Calculated properties

compound, space group, system, method, remark, result
NbTaTiC₃, P3̄m1, P-3m1 order with 0% unlike pairs, PBE, doubtful: it includes the strain energy of another functional's geometry, energy relative to the P3m1 ordering 10.27 meV/atom
In₂WB₂, Imm2, +3.38% shear strain between [100] and [010], PBEsol, -, electronic density of states near the Fermi level (within about 0.2 eV) 0.330 states/eV per atom; strain energy 3.024 meV/atom; shearing stress (τ) 1.828 GPa
Cd₄CaSrSb₄, P3̄m1, -0.5% biaxial strain in the (0001) plane, PBEsol, -, volume 29 Å³/atom
rocksalt CaSe, -, -, LDA, -, hole effective mass m_h* harmonically averaged over directions 0.362 m_e
CuPt-type In₀.₅Ga₀.₅As, -, -, revPBE, doubtful: it includes the strain energy of another functional's geometry, E_f -0.3 eV per atom
Sc₂SeTe₂, -, sheet, SCAN, -, calculated minimum direct band gap 1.436 eV
Sn₂NiFe, P6/mmm, at 12 GPa, PBEsol, -, volume 16 Å³/atom
W₂SnHfN₄O₄, Cm, -, PBEsol, -, "⟨d_NN⟩ (Sn site, 6-fold coordination) 2.168 Å"
ZrSi₃O₈, Cmmm, -, LDA, -, volume 9 Å³/atom
CSi7, Amm2, +1% uniaxial strain along [010], AM05, -, electronic density of states near the Fermi level (within about 0.2 eV) 0.108 states/eV per atom
AuCu3-type Sn₃Th, -, -, PBEsol, -, electronic density of states near the Fermi level (within about 0.2 eV) 0.752 states/eV per atom; Hill-averaged shear modulus G_H 36.81 GPa; E_VRH 95.55 GPa; stiffness matrix element C11 111.0 GPa; stiffness matrix element C12 62.64 GPa; stiffness matrix element C44 48.77 GPa
AgNaSe, Pnma, at 8 GPa, r2SCAN, -, "lattice parameter along the a axis 6.890 Å; cell length b 4.092 Å; c 7.939 Å; ρ_calc 6.227 g/cc; mean nearest-neighbour distance 2.681 Å; ⟨d_NN⟩ (Se site, 9-fold coordination) 2.792 Å"
Ni₄MgK₂Ge₃, I4/mmm, -, PBE, -, lattice parameter along the a axis 4.018 Å; c 24.39 Å
In2GaAs3, P3m1, on the lattice of In2GaP3, r2SCAN, -, "mean nearest-neighbour distance 2.470 Å; ⟨d_NN⟩ (As site, 4-fold coordination) 2.497 Å"
TiCo, Pm3̄m, on the lattice of CoFe, PBE, doubtful, spin polarization near the Fermi level 1.82 %
TiHfPb₂O₆, Pmm2, -3% biaxial strain in the (001) plane, PBE, -, lattice parameter along the a axis 3.932 Å; cell length b 7.771 Å; c 4.696 Å; ρ_calc 8.526 g/cc; mean nearest-neighbour distance 2.033 Å; d_min(O–first shell) 1.753 Å
AlB2-type YB₂, -, -3% uniaxial strain along [11-20], LDA, -, wavenumber of the lowest-lying optical phonon at the Brillouin zone centre (negative if imaginary) 359.8 cm-1
Ag₄Li₂O₃, P3̄m1, at 6 GPa, PBEsol, -, relative volume change -6.780 %
Zn₂SiO₄ phase II, -, +2.4% uniaxial strain along [001], PBEsol, -, hole effective mass m_h* harmonically averaged over directions 3.342 m_e; strain energy 1.543 meV/atom; applied uniaxial stress (σ > 0 for tension) 1.908 GPa
Al₂CuRh, P2/m, -, PBEsol, without LO-TO splitting, highest Γ-point phonon frequency 382 cm-1
AlGa₃N₂As₂, P4̄m2, -, PBEsol, -, "ρ_calc 5.411 g/cc; mean nearest-neighbour distance 2.143 Å; lattice parameter along the a axis 3.623 Å; c 9.681 Å; ⟨d_NN⟩ (N site, 4-fold coordination) 2.020 Å"
W3ZrO8, P2/m, -, PET-OMAD-S (machine-learned potential), -, bulk modulus 258 GPa
MoW₂S₄Se₂, -, "sheet, +1% biaxial strain in its plane", RPBE, doubtful, conduction band minimum below the vacuum level 4.1 eV
Pd3Nb2Te8, Pbam, -, PBE, -, wavenumber of the lowest-lying optical phonon at the Brillouin zone centre (negative if imaginary) 10.34 cm-1